First-principles data

## Rb2NaAlCl6 [Fm-3m]
r2SCAN+rVV10 results
gap slope with pressure: 101 meV/GPa
computed gap slope with log volume: -2.89 eV
computed least direct gap slope with log volume: -2.89 eV
hydrostatic bulk modulus: 28.6 GPa

## YSiS3 [P21/c]
r2SCAN meta-GGA results
gap slope with pressure: -30.1 meV/GPa
computed gap slope with log volume: 1.56 eV
computed least direct gap slope with log volume: 0.81 eV
hydrostatic bulk modulus: 51.7 GPa

## monoclinic CuBeGaSe3 [Cm]
r2SCAN meta-GGA results
gap slope with pressure: 66.5 meV/GPa
computed gap slope with log volume: -4.82 eV
computed least direct gap slope with log volume: -4.75 eV
hydrostatic bulk modulus: 72.4 GPa

## orthorhombic CrGeON [Pmc21]
r2SCAN meta-GGA results
gap slope with pressure: 14.1 meV/GPa
computed gap slope with log volume: -1.30 eV
computed least direct gap slope with log volume: -1.30 eV
log moment slope with log volume: 0.60
hydrostatic bulk modulus: 92.0 GPa

## CaZrTeO6 [P312]
r2SCAN meta-GGA results
gap slope with pressure: 22.0 meV/GPa
computed gap slope with log volume: -2.00 eV
computed least direct gap slope with log volume: -1.23 eV
hydrostatic bulk modulus: 90.6 GPa

## Gd10C4Cl17 [P-1]
r2SCAN+rVV10 results
gap slope with pressure: -27.0 meV/GPa
computed gap slope with log volume: 0.76 eV
computed least direct gap slope with log volume: 0.80 eV
log moment slope with log volume: 0.02
hydrostatic bulk modulus: 28.1 GPa

## trigonal BaBiTaO6 [P-31c]
r2SCAN meta-GGA results
gap slope with pressure: 31.0 meV/GPa
computed gap slope with log volume: -2.26 eV
computed least direct gap slope with log volume: -1.62 eV
hydrostatic bulk modulus: 72.7 GPa

## triclinic V4O5(PO4)2 [P1]
r2SCAN+U results
gap slope with pressure: -1.6 meV/GPa
computed gap slope with log volume: 0.17 eV
computed least direct gap slope with log volume: 0.30 eV
log moment slope with log volume: 0.21
hydrostatic bulk modulus: 111 GPa